Ru(C2H5)Cp(CO)2 adsorbed on Ru(0001) precovered with 5.0 C2H5 per nm², 1.59 nm² cell; RPBE//rev-vdW-DF2 (remark: the search may have missed a lower arrangement of the layer; a rough estimate, and no saddle; the path's top lies elsewhere); penetration barrier through the adlayer, relative to the gas-phase molecule 2.75 eV
adsorbed RhCl(PF₃)₂ on Rh(111) with preadsorbed C₂H₅ at 5.1 per nm², slab cell with a surface area of 1.57 nm²; RPBE//rev-vdW-DF2 (remark: a rough estimate, and no saddle); penetration barrier through the adlayer, relative to the gas-phase molecule 1.12 eV
Si<sub>3</sub>H<sub>8</sub>* on TaSi<sub>2</sub>(10-12) (Si-terminated) with 6.5 I per nm² pre-adsorbed, 1.53 nm² of surface per periodic cell; rev-vdW-DF2 (remark: the search may have missed a lower arrangement of the layer; a rough estimate, and no saddle); penetration barrier through the adlayer, relative to the gas-phase molecule 1.30 eV
Al(CH3)2Cl adsorbed on Al-terminated θ-CuAl2(001) precovered with 6.8 CH3 per nm², 1.46 nm² cell; RPBE//rev-vdW-DF2 (remark: a rough estimate, and no saddle); penetration barrier through the adlayer, relative to the gas-phase molecule 1.61 eV
adsorbed MoO<sub>2</sub>Cl<sub>2</sub> on Mo(110) with preadsorbed Cl at 8.0 atoms/nm², 1.12 nm² of surface per periodic cell; r2SCAN+rVV10//rev-vdW-DF2 (remark: a rough estimate, and no saddle; the path's top lies elsewhere); penetration barrier through the adlayer, relative to the gas-phase molecule -0.01 eV
H2 adsorbed on Al/Ni-terminated NiAl(110) precovered with 8.5 Cl per nm², 0.94 nm² cell; optB88-vdW//rev-vdW-DF2 (remark: a rough estimate, and no saddle); penetration barrier through the adlayer, relative to the gas-phase molecule 0.79 eV
SiH4 adsorbed on Si-terminated C54-TiSi2(111) precovered with 3.7 N(CH3)2 per nm², 1.36 nm² cell; RPBE//rev-vdW-DF2 (remark: a rough estimate, and no saddle); penetration barrier through the adlayer, relative to the gas-phase molecule 0.42 eV
SiH<sub>4</sub>_ad on the CoSi(100) facet terminated by both Co and Si and already bearing Cl adatoms at an areal density of 8.5 nm⁻², 1.17 nm² of surface per periodic cell; r2SCAN+rVV10//rev-vdW-DF2 (remark: the slab's lower magnetic state isn't used; a rough estimate, and no saddle); penetration barrier through the adlayer, relative to the gas-phase molecule 0.23 eV